1. 1T-CNb2S2 in P-3m1, #164: optB86b-vdW formation energy -0.99 eV/atom